Within GGA-PBEsol, the (010) surface of Y2Mn2AlSb (Amm2) (3.9 Å film) is found to have a surface energy σ of 1.40 J/m2.